When the etch step *InBr + Br2(g) → *InBr-Br + Br (on 1 As), where Br is shared with In (Br2 splitting its Br-Br bond; once the site has reacted with 1 Br2) on bare InAs(110) (1.57 nm² cell) is calculated with RPBE//r2SCAN+rVV10 (remark: not checked against measurements; a barrierless path may exist; a higher saddle may lie on the way; a lower path may exist; other bonds change too; the product isn't quite the equation's; the saddle covers only a later part of the step; the saddle covers only part of the step), the reverse barrier is 0.03 eV.
We ran ωB97M-V//r2SCAN+rVV10 on the etch step HCl(g) → Cl (on 1 Hf) + H (on 1 O), with the surface's Hf-F and Hf-F formed, and O-Hf and Hf-F parted (HCl splitting its H-Cl bond, starting over Hf and O) on fluorinated monoclinic HfO2(-111), with 18.3 F per nm² (1.31 nm² cell) (remark: not checked against measurements; a higher saddle may lie on the way; the saddle covers only a later part of the step; the saddle covers only part of the step; the surface is metastable, as it has a lower form) and found that its reverse barrier is 0.15 eV.
When the reaction Sn(NMe2)4 → Sn(NMe2)3* + NMe2* (dissociative adsorption) on bare α-quartz SiO2(0001), closed by siloxane bridges (1.44 nm² cell) is calculated with HSE06-D3(BJ)//r2SCAN+rVV10 (remark: r2SCAN+rVV10 missed its lab check on barriers; another bond may react more easily; may be largely strain), the reverse barrier is 0.02 eV.
We ran rev-vdW-DF2//r2SCAN+rVV10 on the etch step *Zr + *OH + HF(g) + HF(g) → *Zr-F + HF(g) + H2O(g) (HF turning OH into H2O, with a second HF as the proton's relay) on hydroxylated monoclinic ZrO₂ (-111) surface with terminal OH, bridging OH and H₂O at 2.3, 2.3 and 2.3 nm⁻² (1.33 nm² surface cell) (remark: not checked against measurements; a higher saddle may lie on the way; a lower path may exist; the product is barely a minimum; the saddle covers only a later part of the step; the saddle covers only part of the step) and found that its reverse barrier (from the adsorbed products) is 0.03 eV.
We ran RPBE//r2SCAN+rVV10 on the etch step (*NH)2(*O)Si(OH) + HCl(g) → (*NH)2SiCl(OH) + *OH (HCl breaking the Si-O back bond) on amorphous Si2N2O with 1.7 NH2, 3.4 OH and 3.4 NH per nm² (at the Si that starts bonded to O at 1.62, O at 1.66, N at 1.70 and N at 1.73 Å, whose 1.66 Å bond breaks, 1.18 nm² cell) (remark: r2SCAN+rVV10 missed its lab check on barriers; a higher saddle may lie on the way; its edge-sharing tetrahedra may be unusually reactive; one patch of a glass that a learned potential made; one site of one small amorphous model; the saddle covers only a later part of the step; the saddle covers only part of the step; the surface is metastable, as it has a lower form) and found that its reverse barrier is 1.20 eV.
We ran ωB97M-V//r2SCAN+rVV10 on the etch step (*Si)2SiBr2 + HBr(g) → (*Si)SiBr3 + *SiH (HBr breaking the Si-Si back bond; once the site has reacted with 1 Br2) on Si(100)(2×1)-Br, one Br atop each dimer atom (1.18 nm² surface cell) (remark: r2SCAN+rVV10 missed its lab check on barriers; a higher saddle may lie on the way; a lower path may exist; includes the strain of a crowded layer; one ligand starts as a bridge to another atom; other bonds change too; the saddle covers only a later part of the step; the saddle covers only part of the step) and found that its reverse barrier is 2.25 eV.
When a Si dangling bond (backed by three Si) near the interface of Al2O3 on Si(001) (0.9 Å into the Si from interface 1, the upper (001) face of Si against Al2O3, total charge 0, reaction: Si-H + NH3 → Si-NH2 + H2) is calculated with r2SCAN meta-GGA (remark: one path at one site in one model; an end point may not be fully relaxed; more than one step, with one saddle converged; not checked against measurements), the reverse barrier is 1.51 eV.
When the etch step (*N)2(*NH)Si(NH2) + HF(g) + HF(g) → (*N)(*NH)SiF(NH2) + *NH + HF(g) (HF breaking the Si-N back bond (to *N), with a second HF as the proton's relay) on β-Si3N4(0001) with 6.0 NH2 and 6.0 NH per nm² (1.50 nm² cell) is calculated with ωB97M-V//r2SCAN+rVV10 with a CCSD(T) cluster correction (remark: r2SCAN+rVV10 missed its lab check on barriers; a higher saddle may lie on the way; the saddle covers only a later part of the step; the saddle covers only part of the step), the reverse barrier (from an intermediate) is 0.20 eV.
We ran r2SCAN+rVV10 on the etch step (*Si)GeF3 + HF(g) → *SiH + GeF4(g) (HF breaking the last Ge-Si back bond; once the site has reacted with 2 F2) on fluorine-passivated Si₀.₅Ge₀.₅(100)-2×1 surface with a single F bonded to every dimer atom (at the Ge that starts bonded to F at 1.70, F at 1.76, F at 1.76, F at 2.27 and Si at 2.37 Å, whose 2.37 Å bond breaks, 1.22 nm² cell) (remark: this method missed its lab check on barriers; may include the relief of strain in an etched pit; one random arrangement of the alloy; other bonds change too) and found that its reverse barrier (from the adsorbed products) is 1.77 eV.
When the etch step *Ga + *AsH + HF(g) + NH3(g) → *Ga-F + *AsH-H + NH3(g) (HF splitting its H-F bond over Ga and AsH, with NH3 as the proton's relay) on fully OH- and H-capped GaAs(110), with one OH atop each uppermost Ga and one H atop each uppermost As (1.35 nm² surface cell) is calculated with r2SCAN+rVV10 (remark: not checked against measurements; other bonds change too; the surface is metastable, as it has a lower form), the reverse barrier (from the adsorbed products) is 0.48 eV.
When a Si dangling bond (backed by three Si, a centre of the Pb family) near the interface of SiO₂ layer on Si₀.₇₅Ge₀.₂₅(110) strained to match silicon in-plane (0.9 Å into the Si0.75Ge0.25 from interface 1, total charge 0, reaction: Si• + NH3 → Si-NH2 + H) is calculated with HSE06 hybrid DFT (remark: one path at one site in one model; the bonds that change differ from those named; the released atom ends up bonded, not free; the products have a lower arrangement; not checked against measurements), the reverse barrier is 0.21 eV.
When a Si_3≡C• defect near the interface of SiO₂ on the polar faces of 4H-SiC (0.8 Å into the 4H-SiC from interface 2, the C face, (000-1), of 4H-SiC against SiO2, total charge +1, reaction: among the atoms of C-H + H in a bond of the channel, a step that breaks C-H and Si-H and forms C-H and C-Si) is calculated with HSE06 hybrid DFT (remark: one path at one site in one model; a more direct path may be much lower; the products have a lower arrangement; this method missed its lab check), the reverse barrier is 0.82 eV.
We ran HSE06-D3(BJ)//r2SCAN+rVV10 on the ligand transfer O* + COF2 → O-COF* + F*, which hands F to a top Al atom (originally bonded to 3 O) on bare amorphous Al2O3 (1.11 nm² cell) (remark: not checked against measurements; a higher saddle may lie on the way; one patch of a glass that a learned potential made; the saddle covers only a later part of the step; the saddle covers only part of the step) and found that its reverse barrier is 1.16 eV.
When a Ge dangling bond backed by two Si and one Ge near the interface of SiO₂ on relaxed Si₀.₅Ge₀.₅(001) (0.5 Å into the Si0.5Ge0.5 from interface 2, total charge 0, reaction: Ge-H + HF → Ge-F + H2) is calculated with r2SCAN meta-GGA (remark: one path at one site in one model; the products have a lower arrangement; not checked against measurements), the reverse barrier is 1.04 eV and the reaction energy (final less initial state) is 0.41 eV.
We ran HSE06-D3(BJ)//r2SCAN+rVV10 on the reaction C2H5* + H* → C2H6(g) (recombinative desorption) at two neighbouring top atoms (In-C2H5 and In-H) on otherwise hydrogen-covered InN(0001) surface (H on 3 of every 4 surface atoms, 1.30 nm² slab cell) (remark: r2SCAN+rVV10 missed its lab check on barriers; its electronic state is in doubt) and found that its reverse barrier (from the adsorbed products) is 1.66 eV.
When the etch step *Ga + *NH2 + HBr(g) → *Ga-Br + NH3(g) (HBr turning NH2 into NH3) on GaN(0001) (0.75 ML NH₂ + 0.25 ML NH₃, occupying all Ga top sites) (1.05 nm² surface cell) is calculated with RPBE//r2SCAN+rVV10 (remark: not checked against measurements; a higher saddle may lie on the way; the polar slab has an unscreened field; the saddle covers only a later part of the step; the saddle covers only part of the step; the saddle may be that of another motion), the reverse barrier (from the adsorbed products) is 0.88 eV.
When a Ge dangling bond back-bonded to three Ge atoms near the Al₂O₃/Ge(001) interface (0.6 Å into the Ge from interface 2, the lower (001) face of Ge against Al2O3, total charge -1, reaction: Ge-H + H in a bond of the channel → bare Ge + H2) is calculated with r2SCAN meta-GGA (remark: one path at one site in one model; the bonds that change differ from those named; the products have a lower arrangement; not checked against measurements), the reverse barrier is 1.10 eV and the reaction energy (final less initial state) is -0.56 eV.
We ran r2SCAN+rVV10 on the reaction RuCp2 → C10H9Ru* + H* (dissociative adsorption) on p(2×2)-O on Ir(111), fcc-hollow O at 0.25 ML coverage (1.02 nm² surface cell) (remark: this method missed its lab check on barriers; a higher saddle may lie on the way; the saddle covers only a later part of the step; the saddle covers only part of the step) and found that its reverse barrier is 0.05 eV.
When the reaction C (second layer) + Si (top layer) → C (top layer) + Si (second layer) (direct exchange between the top two layers; the two bonded atoms swap places directly, with no adatom or vacancy to help) on chlorine-covered silicon (001)-2×1 surface with its in-plane lattice parameter changed by +1.5% (2.44 nm² surface cell) is calculated with HSE06-D3(BJ)//r2SCAN+rVV10 (remark: not checked against measurements), the reverse barrier (largest rise from a minimum to a saddle) is 1.62 eV.
We ran r2SCAN+rVV10 on a regular As-As bond near the interface of Al2O3 on As-terminated GaAs(001) (1.0 Å into the GaAs from interface 1, the upper As-terminated (001) face of GaAs against Al2O3, total charge 0, reaction: As-As + NH3 → As-NH2 + H-As) (remark: one path at one site in one model; the products have a lower arrangement; not checked against measurements) and found that its reverse barrier is 0.05 eV and its reaction energy (final less initial state) is 1.89 eV.
When the etch step *Ir + *OH + HF(g) → *Ir-F + H2O(g) (HF turning OH into H2O; once the site has reacted with 1 HF) on clean IrO₂(110) (1.20 nm² surface cell) is calculated with RPBE//r2SCAN+rVV10 (remark: not checked against measurements; its electronic state is in doubt; other bonds change too; the saddle covers only part of the step), the reverse barrier (from the adsorbed products) is 0.13 eV.
We ran r2SCAN+rVV10 on a Si dangling bond (backed by two Si and one O) near the interface of HfSiO4 on Si(001) (0.7 Å into the Si from interface 1, the upper (001) face of Si against HfSiO4, total charge 0, reaction: among the atoms of Si• + HCl, a step that breaks O-Hf and O-H and forms Si-H and Si-Cl) (remark: one path at one site in one model; a more direct path may be much lower; not checked against measurements) and found that its reverse barrier is 1.25 eV.
We ran rev-vdW-DF2//r2SCAN+rVV10 on the etch step (*Ge)GeCl3 + Cl(g) → *Ge• + GeCl4(g) (Cl• breaking the last Ge-Ge back bond) on Ge(111) with every top Ge atom bearing a single H (1.25 nm² surface cell) (remark: r2SCAN+rVV10 missed its lab check on barriers; a barrierless path may exist; any barrier to the etchant's arrival is left out; its electronic state is in doubt; semilocal DFT tends to lower or remove radicals' barriers; the saddle covers only a later part of the step; the saddle covers only part of the step) and found that its reverse barrier (from the adsorbed products) is 0.14 eV.
We ran rev-vdW-DF2//r2SCAN+rVV10 on the etch step HBr(g) → Br (on 1 Ti) + H (on 1 O), with the surface's Ti-F formed (HBr splitting its H-Br bond, starting over Ti and O) on fluorinated anatase TiO₂(001) carrying 4.7 atop F per square nanometre (1.28 nm² surface cell) (remark: not checked against measurements; a higher saddle may lie on the way; the saddle covers only a later part of the step; the saddle covers only part of the step) and found that its reverse barrier is 0.63 eV.
We ran RPBE//r2SCAN+rVV10 on the reaction N-H* + WF6 → N-WF5* + HF (first ligand exchange) on TiN(111), with a full layer of NH in the places of the next N (0.93 nm² surface cell) (remark: r2SCAN+rVV10 missed its lab check on barriers; a higher saddle may lie on the way; a lower path may exist; a structure isn't fully relaxed) and found that its reverse barrier (from the adsorbed products) is 0.43 eV.
When an O vacancy near the interface of amorphous SiO₂ on one-layer MoS₂ (4.5 Å into the amorphous SiO2 from interface 1, total charge 0, reaction: Si-Si + a free H atom → Si• + H-Si, or a bridge of H) is calculated with HISS (remark: one path at one site in one model; may include a change elsewhere in the stack; not checked against measurements), the reverse barrier is 0.84 eV.
We ran ωB97M-V//r2SCAN+rVV10 on the etch step *In + *OH + HCl(g) → *In-Cl + H2O(g) (HCl turning OH into H2O, with its Cl going to In; once the site has reacted with 1 HCl) on amorphous InGaZnO₄ at zero adsorbate coverage (1.16 nm² surface cell) (remark: not checked against measurements; one patch of a glass that a learned potential made; other bonds change too; the path doesn't form the gaseous product; the reference surface relaxed to a lower form) and found that its reverse barrier (from the adsorbed products) is 1.44 eV.
We ran r2SCAN meta-GGA on near-interfacial oxygen vacancy in the Al₂SiO₅/GaN(0001) system (0.8 Å into the amorphous Al2SiO5 from interface 1, the Ga face, (0001), of GaN against Al2SiO5, total charge 0, reaction: the O vacancy + H2 → 2 H on its cations) (remark: one path at one site in one model; not checked against measurements) and found that its reverse barrier is 1.18 eV.
When a non-bridging O with a dangling bond, bonded to one Si, near the SiO₂/Si(001) interface of model 3 (5.3 Å into the amorphous SiO2 from interface 1, total charge 0, reaction: O-H + H′2 → O-H′ + HH′) is calculated with HSE06 hybrid DFT (remark: one path at one site in one model; the products have a lower arrangement; this method missed its lab check), the reverse barrier is 2.90 eV and the reaction energy (final less initial state) is -0.09 eV.